DFT results

compound; space group; case; method; remark; result
cubic AlP; -; Mo(Al), defect conc. 1E20/cm3, q = +1, 2 unpaired e⁻, excl. free-carrier scattering; HSE06 (partly with r²SCAN force constants) + T-matrix and Boltzmann transport; "the same calculation in r2SCAN missed its lab check on dopants that give free carriers; the defect's scattering is probably a little low; leaves out scattering by the defect's spin or reorientation"; "reduction in lattice thermal conductivity at 300 K 55 %; 1/κ_defective − 1/κ_pristine at 300 K 12 m K/kW"
zinc-blende GeSi; -; Pb(Si), ordered host, 1×10²⁰ defects per cm³ in charge state 0; HSE06 (partly with r²SCAN force constants) + T-matrix and Boltzmann transport; "the same calculation in r2SCAN missed its lab check; the real, disordered material conducts heat much less well"; "reduction in lattice thermal conductivity at 300 K 69 %; 1/κ_defective − 1/κ_pristine at 300 K 17 m K/kW"
c-BP; -; F(P), neutral, F relaxed off-center, defect concentration 1 × 10²⁰ cm⁻³; HSE06 (partly with r²SCAN force constants) + T-matrix and Boltzmann transport; "the same calculation in r2SCAN missed its lab check; from a small supercell, whose images affect the defect strongly"; "reduction in lattice thermal conductivity at 300 K 74 %; 1/κ_defective − 1/κ_pristine at 300 K 5.2 m K/kW"
wurtzite BeO; P63mc; Si on Be's site, charge +2, no free-carrier scattering, 1e20 defects/cm³, averaged over directions; r²SCAN + T-matrix and Boltzmann transport; "this method missed its lab check on dopants that give free carriers; the defect's scattering is probably a little low"; "reduction in lattice thermal conductivity at 300 K 46 %; 1/κ_defective − 1/κ_pristine at 300 K 2.4 m K/kW"
monoclinic HfO₂; -; Al(Hf), charge state -1, free-carrier scattering neglected, defect concentration 1 × 10²⁰ cm⁻³, directionally averaged; PBEsol (partly with r²SCAN force constants) + T-matrix and Boltzmann transport; "the same calculation in r2SCAN missed its lab check on dopants that give free carriers; the defect's scattering is probably a little low; the host's anharmonic force constants fit less well than usual"; "reduction in lattice thermal conductivity at 300 K 15 %; 1/κ_defective − 1/κ_pristine at 300 K 13 m K/kW"
GaP; -; H(P), off-centre H configuration, q = +2, n_def = 1 × 10^20 cm^-3, phonon–electron scattering omitted; PBEsol (partly with r²SCAN force constants) + T-matrix and Boltzmann transport; "the same calculation in r2SCAN missed its lab check on dopants that give free carriers; the defect's scattering is probably a little low; rough, as an atom is too loosely held to be harmonic"; "reduction in lattice thermal conductivity at 300 K 79 %; 1/κ_defective − 1/κ_pristine at 300 K 39 m K/kW"
MgO; Fm-3m; Cr on Mg's site, charge +1, 3 unpaired electrons, no free-carrier scattering, 1e20 defects/cm³; HSE06 (partly with r²SCAN force constants) + T-matrix and Boltzmann transport; "the same calculation in r2SCAN missed its lab check on dopants that give free carriers; the defect's scattering is probably a little low; leaves out scattering by the defect's spin or reorientation"; "reduction in lattice thermal conductivity at 300 K 9.2 %; 1/κ_defective − 1/κ_pristine at 300 K 1.8 m K/kW"
cubic diamond (C); -; Niᵢ, neutral charge state, defect density 1×10²⁰ cm⁻³; r²SCAN + T-matrix and Boltzmann transport; this method missed its lab check; "reduction in lattice thermal conductivity at 300 K 86 %; 1/κ_defective − 1/κ_pristine at 300 K 2.5 m K/kW"
beta-Ga2O3; C2/m; F on O's site, threefold (two octahedral Ga neighbors) O site, charge +1, no free-carrier scattering, 1e20 defects/cm³, averaged over directions; PBEsol (partly with r²SCAN force constants) + T-matrix and Boltzmann transport; "the same calculation in r2SCAN missed its lab check on dopants that give free carriers; the defect's scattering is probably a little low; probably a little high, from the phonon mesh"; "reduction in lattice thermal conductivity at 300 K 5.7 %; 1/κ_defective − 1/κ_pristine at 300 K 3.5 m K/kW"
sapphire (Al₂O₃); -; C(Al), off-centre C configuration, q = +1, n_def = 1 × 10^20 cm^-3, phonon–electron scattering omitted, directional avg.; r²SCAN + T-matrix and Boltzmann transport; "this method missed its lab check on dopants that give free carriers; the defect's scattering is probably a little low"; "reduction in lattice thermal conductivity at 300 K 23 %; 1/κ_defective − 1/κ_pristine at 300 K 7.7 m K/kW"
3C-SiC; -; H(C), q = +1, H relaxed into a vacancy–H_i-like complex, phonon–electron scattering omitted, n_def = 1 × 10^20 cm^-3; r²SCAN + T-matrix and Boltzmann transport; "this method missed its lab check on dopants that give free carriers; the defect's scattering is probably a little low; may not be converged in the phonon mesh"; "reduction in lattice thermal conductivity at 300 K 63 %; 1/κ_defective − 1/κ_pristine at 300 K 3.4 m K/kW"
rutile SnO2; P42/mnm; Au on Sn's site, charge +1, no free-carrier scattering, 1e20 defects/cm³, averaged over directions; HSE06 (partly with r²SCAN force constants) + T-matrix and Boltzmann transport; "the same calculation in r2SCAN missed its lab check on dopants that give free carriers; the defect's scattering is probably a little low"; "reduction in lattice thermal conductivity at 300 K 15 %; 1/κ_defective − 1/κ_pristine at 300 K 3.6 m K/kW"
GaSb; -; Mg(Ga), N_defect = 1e20 cm^-3, charge state -1, free-carrier scattering omitted; r²SCAN + T-matrix and Boltzmann transport; "this method missed its lab check on dopants that give free carriers; the defect's scattering is probably a little low"; "reduction in lattice thermal conductivity at 300 K 38 %; 1/κ_defective − 1/κ_pristine at 300 K 17 m K/kW"
GaN; -; B(Ga), uncharged defects at 1E20/cm3, mean over crystal directions; r²SCAN + T-matrix and Boltzmann transport; this method missed its lab check; "reduction in lattice thermal conductivity at 300 K 36 %; 1/κ_defective − 1/κ_pristine at 300 K 2.3 m K/kW"
InP; -; Mgᵢ, N_defect = 1e20 cm^-3, charge state +2, free-carrier scattering omitted; PBEsol (partly with r²SCAN force constants) + T-matrix and Boltzmann transport; "the same calculation in r2SCAN missed its lab check on dopants that give free carriers; the defect's scattering is probably a little low"; "reduction in lattice thermal conductivity at 300 K 50 %; 1/κ_defective − 1/κ_pristine at 300 K 19 m K/kW"
diamond-cubic Ge; Fd-3m; Si on Ge's site, neutral, 1e20 defects/cm³; r²SCAN + T-matrix and Boltzmann transport; this method missed its lab check; "reduction in lattice thermal conductivity at 300 K 12 %; 1/κ_defective − 1/κ_pristine at 300 K 2.2 m K/kW"
β-Si₃N₄; P6₃/m; P(Si), charge state +1, free-carrier scattering neglected, defect concentration 1 × 10²⁰ cm⁻³, directionally averaged; PBEsol (partly with r²SCAN force constants) + T-matrix and Boltzmann transport; "the same calculation in r2SCAN missed its lab check on dopants that give free carriers; the defect's scattering is probably a little low; this method makes the pure crystal's conductivity far too high; a defect's relative effect may be much too large"; reduction in lattice thermal conductivity at 300 K 8.1 %
zinc-blende AlAs; F-43m; W on Al's site, charge +1, 2 unpaired electrons, no free-carrier scattering, 1e20 defects/cm³; r²SCAN + T-matrix and Boltzmann transport; "this method missed its lab check on dopants that give free carriers; the defect's scattering is probably a little low; leaves out scattering by the defect's spin or reorientation"; "reduction in lattice thermal conductivity at 300 K 70 %; 1/κ_defective − 1/κ_pristine at 300 K 23 m K/kW"
cubic BAs; F-43m; W(B), q = -1, W relaxed into a vacancy–W_i-like complex, phonon–electron scattering omitted, n_def = 1 × 10^20 cm^-3; PBEsol (partly with r²SCAN force constants) + T-matrix and Boltzmann transport; "the same calculation in r2SCAN missed its lab check on dopants that give free carriers; rough, as its electronic state depends on the k-points; sensitive to a small gap between the defect's levels"; "reduction in lattice thermal conductivity at 300 K 95 %; 1/κ_defective − 1/κ_pristine at 300 K 15 m K/kW"
bixbyite In₂O₃; -; Alᵢ, N_defect = 1e20 cm^-3, charge state +3, free-carrier scattering omitted; PBEsol (partly with r²SCAN force constants) + T-matrix and Boltzmann transport; "the same calculation in r2SCAN missed its lab check on dopants that give free carriers; the defect's scattering is probably a little low"; "reduction in lattice thermal conductivity at 300 K 36 %; 1/κ_defective − 1/κ_pristine at 300 K 43 m K/kW"
diamond cubic Si; Fd-3m; Zn on Si's site, neutral, 2 unpaired electrons, 1e20 defects/cm³; HSE06 (partly with r²SCAN force constants) + T-matrix and Boltzmann transport; "the same calculation in r2SCAN missed its lab check; leaves out scattering by the defect's spin or reorientation; rough, as its electronic state depends on the k-points"; "reduction in lattice thermal conductivity at 300 K 59 %; 1/κ_defective − 1/κ_pristine at 300 K 8.4 m K/kW"
GaAs; -; Bi(As), neutral charge state, defect density 1×10²⁰ cm⁻³; HSE06 (partly with r²SCAN force constants) + T-matrix and Boltzmann transport; the same calculation in r2SCAN missed its lab check; "reduction in lattice thermal conductivity at 300 K 45 %; 1/κ_defective − 1/κ_pristine at 300 K 17 m K/kW"
ZnInGaO₄; R3m; F(O), ordered structure, O site coordinated by 1 Ga and 3 Zn, +1 charge state, electron-phonon scattering neglected, defect concentration 1×10²⁰ cm⁻³, directionally averaged; PBEsol (partly with r²SCAN force constants) + T-matrix and Boltzmann transport; "the same calculation in r2SCAN missed its lab check on dopants that give free carriers; the defect's scattering is probably a little low; the real, disordered material conducts heat much less well; probably a little high, from the phonon mesh"; "reduction in lattice thermal conductivity at 300 K 13 %; 1/κ_defective − 1/κ_pristine at 300 K 6.5 m K/kW"
BN; F-43m; As(B), q = +1, 1 unpaired spin, defect density 1e20 cm⁻³, without phonon-carrier scattering; HSE06 (partly with r²SCAN force constants) + T-matrix and Boltzmann transport; "the same calculation in r2SCAN missed its lab check on dopants that give free carriers; the defect's scattering is probably a little low; leaves out scattering by the defect's spin or reorientation; from a small supercell, whose images affect the defect strongly"; "reduction in lattice thermal conductivity at 300 K 64 %; 1/κ_defective − 1/κ_pristine at 300 K 1.9 m K/kW"